Computed values

In5Ga2As7 [I-4m2]
functional: r2SCAN
lowest q = 0 optical phonon frequency ν_opt (minus sign if imaginary): 36.99 cm^-1

monoclinic In3Al2GaSb6 [C2/m]
functional: r2SCAN
lowest q = 0 optical phonon frequency ν_opt (minus sign if imaginary): 52.58 cm^-1

rhombohedral LaGaO3 [R-3c], +3.6% uniaxial strain along [1-100]
functional: r2SCAN+D3(BJ)
lowest q = 0 optical phonon frequency ν_opt (minus sign if imaginary): 33.85 cm^-1
average ε∞: 4.666
orientationally averaged refractive index in the long-wavelength limit: 2.160

tetragonal Sc3RhIn2 [P4/mmm]
functional: r2SCAN
lowest q = 0 optical phonon frequency ν_opt (minus sign if imaginary): 71.66 cm^-1

TiTe2 [P63mc], +4.5% biaxial strain in the (0001) plane, other dimensions held
functional: HSE06+D3(BJ)
lowest q = 0 optical phonon frequency ν_opt (minus sign if imaginary): 25.38 cm^-1

η-AuSn4 [Ccce], +1.6% biaxial strain in the (010) plane
functional: PBEsol
lowest q = 0 optical phonon frequency ν_opt (minus sign if imaginary): 28.47 cm^-1

kesterite Ag2ZnGeS4, lattice fixed to that of Ag2ZnSiS4
functional: PET-MAD-S 1.6 (machine-learned potential)
lowest q = 0 optical phonon frequency ν_opt (minus sign if imaginary): 22.02 cm^-1

monoclinic I2Br [C2], uniaxial [010] strain of +3%, laterally clamped
functional: HSE06+D3
remark: doubtful: it relaxed to a cell whose proportions differ from the given one's by over 8%
lowest q = 0 optical phonon frequency ν_opt (minus sign if imaginary): 18.10 cm^-1

Pb3HgTe4 [C2/m]
functional: GFN1-xTB (tight binding)
lowest q = 0 optical phonon frequency ν_opt (minus sign if imaginary): 64.29 cm^-1

cubic CdRh2Al [Fm-3m]
functional: r2SCAN
lowest q = 0 optical phonon frequency ν_opt (minus sign if imaginary): 179.5 cm^-1

ZnSc2GeN4 [I-4], on the lattice of ZnSc2SnN4
functional: r2SCAN
lowest q = 0 optical phonon frequency ν_opt (minus sign if imaginary): 159.8 cm^-1

trigonal CuGaSe2 [P3m1]
functional: HSE06
lowest q = 0 optical phonon frequency ν_opt (minus sign if imaginary): 47.17 cm^-1

rhombohedral MgZn4Se3Te2 [R3m]
functional: r2SCAN
lowest q = 0 optical phonon frequency ν_opt (minus sign if imaginary): 28.66 cm^-1

AgHTe [P21/m], on the lattice of NaHTe
functional: vdW-DF3-opt2
lowest q = 0 optical phonon frequency ν_opt (minus sign if imaginary): 45.86 cm^-1

ZnAlPSe [R3m]
functional: PET-OMat-S (machine-learned potential)
lowest q = 0 optical phonon frequency ν_opt (minus sign if imaginary): 78.21 cm^-1
isotropic average of the lattice thermal conductivity tensor at 300 K: 19.78 W m⁻¹ K⁻¹
lattice thermal conductivity perpendicular to the c axis at 300 K: 21.30 W m⁻¹ K⁻¹
lattice thermal conductivity in the c direction at 300 K: 16.76 W m⁻¹ K⁻¹
lattice thermal conductivity (κxx + κyy + κzz)/3 at 300 K with one isotope per element: 20.81 W m⁻¹ K⁻¹

rhombohedral Cs4BeSb2 [R-3m]
functional: r2SCAN+D3(BJ)-ATM
lowest q = 0 optical phonon frequency ν_opt (minus sign if imaginary): 25.00 cm^-1
average ε∞: 4.573
orientationally averaged refractive index in the long-wavelength limit: 2.139

tetragonal ordered CdS0.8Te0.2 [I-4m2]
functional: LDA
lowest q = 0 optical phonon frequency ν_opt (minus sign if imaginary): 29.59 cm^-1

Ca5Se4Te [I4/m], -3% biaxial strain in the (001) plane, other dimensions held
functional: PBEsol
lowest q = 0 optical phonon frequency ν_opt (minus sign if imaginary): 69.93 cm^-1
average ε∞: 6.292
orientationally averaged refractive index in the long-wavelength limit: 2.508
signed birefringence (nε − nω): -0.026

hexagonal SrAgBi [P6_3mc]
functional: PBEsol
lowest q = 0 optical phonon frequency ν_opt (minus sign if imaginary): 50.29 cm^-1

InGa4NAs4 [R3m]
functional: PBEsol
lowest q = 0 optical phonon frequency ν_opt (minus sign if imaginary): 39.11 cm^-1

alpha-B [R-3m], ε_[11-20] = -0.75%, uniaxial
functional: PBEsol
lowest q = 0 optical phonon frequency ν_opt (minus sign if imaginary): 488.9 cm^-1
isotropic average of the lattice thermal conductivity tensor at 300 K: 117.8 W m⁻¹ K⁻¹
lattice thermal conductivity perpendicular to the c axis at 300 K: 93.54 W m⁻¹ K⁻¹
lattice thermal conductivity in the c direction at 300 K: 166.2 W m⁻¹ K⁻¹
lattice thermal conductivity (κxx + κyy + κzz)/3 at 300 K with one isotope per element: 137.0 W m⁻¹ K⁻¹
experiment: unstrained B (phase not stated): thermal conductivity 27 W/(m K) (near room temperature); unstrained B (β, R-3m): thermal conductivity 0.27 W/(cm K) (single crystal, 290 K, averaged over crystal directions); unstrained B (β-rhombohedral, R-3m): thermal conductivity 0.276 W/(cm K), or 27.6 W/(m K) (polycrystal, 300 K, recommended value, high purity)

rhombohedral In3GaP2Sb2 [R3m], (0001) biaxial strain, ε = +3.6%
functional: r2SCAN
lowest q = 0 optical phonon frequency ν_opt (minus sign if imaginary): 33.15 cm^-1

BaCu2AlS4 [I-42m]
functional: PBEsol
lowest q = 0 optical phonon frequency ν_opt (minus sign if imaginary): 61.74 cm^-1

tetragonal GeAs [I4mm]
functional: PBEsol
lowest q = 0 optical phonon frequency ν_opt (minus sign if imaginary): 161.7 cm^-1
ρab (phonon-limited, 300 K): 6.192 μΩ cm
phonon-limited electrical resistivity ρc at 300 K: 44.20 μΩ cm
electron-phonon mass enhancement parameter λ: 0.478
electronic mean free path at T = 300 K: 12.87 nm